According to r2SCAN+rVV10, Ba₈PdPt₃ in R3̄m has a Ba 5d contribution to N(E_F) in states per eV per Ba atom of 0.43, a Pd 4d contribution to N(E_F) in states per eV per Pd atom of 0.021 and a Pt 5d contribution to N(E_F) in states per eV per Pt atom of 0.026. At the r2SCAN level, Sc₁₂Ni₆Ga in Im3̄ shows a Sc 3d contribution to N(E_F) in states per eV per Sc atom of 0.90, a Ni 3d contribution to N(E_F) in states per eV per Ni atom of 0.37, a Ga 4s contribution to N(E_F) in states per eV per Ga atom of 0.008 and a Ga 4p contribution to N(E_F) in states per eV per Ga atom of 0.35. At the r2SCAN level, Sc₄GeSe₃ in I4/mmm shows a Sc 3d contribution to N(E_F) in states per eV per Sc atom of 0.72, a Ge 4s contribution to N(E_F) in states per eV per Ge atom of 0.002, a Ge 4p contribution to N(E_F) in states per eV per Ge atom of 0.10 and a Se 4p contribution to N(E_F) in states per eV per Se atom of 0.052. According to r2SCAN, NaNi₄S₂ in Cmmm has a Ni 3d contribution to N(E_F) in states per eV per Ni atom of 0.57 and a S 3p contribution to N(E_F) in states per eV per S atom of 0.30. According to r2SCAN, Sr5In4Sn in P4/mmm has a Sr 4d contribution to N(E_F) in states per eV per Sr atom of 0.34, an In 5s contribution to N(E_F) in states per eV per In atom of 0.049, an In 5p contribution to N(E_F) in states per eV per In atom of 0.56, a Sn 5s contribution to N(E_F) in states per eV per Sn atom of 0.047 and a Sn 5p contribution to N(E_F) in states per eV per Sn atom of 0.65. At the r2SCAN level, LaZn₂Si₂ in P4/mmm shows a La 5d contribution to N(E_F) in states per eV per La atom of 0.42, a La 4f contribution to N(E_F) in states per eV per La atom of 0.13, a Zn 3d contribution to N(E_F) in states per eV per Zn atom of 0.013 and a Si 3p contribution to N(E_F) in states per eV per Si atom of 0.23. At the r2SCAN level, Zr3NiIr2ZnGa2 in Amm2 shows a Zr 4d contribution to N(E_F) in states per eV per Zr atom of 0.64, a Ni 3d contribution to N(E_F) in states per eV per Ni atom of 0.47, an Ir 5d contribution to N(E_F) in states per eV per Ir atom of 0.37, a Zn 3d contribution to N(E_F) in states per eV per Zn atom of 0.011, a Ga 4s contribution to N(E_F) in states per eV per Ga atom of 0.026 and a Ga 4p contribution to N(E_F) in states per eV per Ga atom of 0.41. According to r2SCAN, Hf4Sn2CN in P-3m1 has a Hf 5d contribution to N(E_F) in states per eV per Hf atom of 0.44, a Sn 5s contribution to N(E_F) in states per eV per Sn atom of 0.032, a Sn 5p contribution to N(E_F) in states per eV per Sn atom of 0.22, a C 2p contribution to N(E_F) in states per eV per C atom of 0.056 and a N 2p contribution to N(E_F) in states per eV per N atom of 0.079. According to r2SCAN, YV₆Sn₂Ge₄ in P6/mmm has an Y 4d contribution to N(E_F) in states per eV per Y atom of 0.16, a V 3d contribution to N(E_F) in states per eV per V atom of 0.42, a Sn 5s contribution to N(E_F) in states per eV per Sn atom of 0.020, a Sn 5p contribution to N(E_F) in states per eV per Sn atom of 0.039, a Ge 4s contribution to N(E_F) in states per eV per Ge atom of 0.008 and a Ge 4p contribution to N(E_F) in states per eV per Ge atom of 0.12. At the r2SCAN level, CrCo₂Ir in Cmcm shows a Cr 3d contribution to N(E_F) in states per eV per Cr atom of 0.53, a Co 3d contribution to N(E_F) in states per eV per Co atom of 0.60 and an Ir 5d contribution to N(E_F) in states per eV per Ir atom of 0.33. According to r2SCAN, CaTaIr₂Al in I4̄m2 has a Ca 3d contribution to N(E_F) in states per eV per Ca atom of 0.36, a Ta 5d contribution to N(E_F) in states per eV per Ta atom of 0.92, an Ir 5d contribution to N(E_F) in states per eV per Ir atom of 0.40 and an Al 3p contribution to N(E_F) in states per eV per Al atom of 0.56. At the r2SCAN level, YNi₃Si in P4mm shows an Y 4d contribution to N(E_F) in states per eV per Y atom of 0.52, a Ni 3d contribution to N(E_F) in states per eV per Ni atom of 0.65 and a Si 3p contribution to N(E_F) in states per eV per Si atom of 0.46. According to r2SCAN, Cu₁₁P₃ in Amm2 has a Cu 3d contribution to N(E_F) in states per eV per Cu atom of 0.059 and a P 3p contribution to N(E_F) in states per eV per P atom of 0.23. At the r2SCAN level, Fe2NiPd in I4/mmm shows a Fe 3d contribution to N(E_F) in states per eV per Fe atom of 0.71, a Ni 3d contribution to N(E_F) in states per eV per Ni atom of 0.45 and a Pd 4d contribution to N(E_F) in states per eV per Pd atom of 0.15. According to r2SCAN+rVV10, PtRh₅Te₁₂ in C2/m has a Pt 5d contribution to N(E_F) in states per eV per Pt atom of 0.13, a Rh 4d contribution to N(E_F) in states per eV per Rh atom of 0.33, a Te 5s contribution to N(E_F) in states per eV per Te atom of 0.008 and a Te 5p contribution to N(E_F) in states per eV per Te atom of 0.50. At the r2SCAN level, Y₃Pd₄As₄ in Immm shows an Y 4d contribution to N(E_F) in states per eV per Y atom of 0.28, a Pd 4d contribution to N(E_F) in states per eV per Pd atom of 0.23, an As 4s contribution to N(E_F) in states per eV per As atom of 0.028 and an As 4p contribution to N(E_F) in states per eV per As atom of 0.25.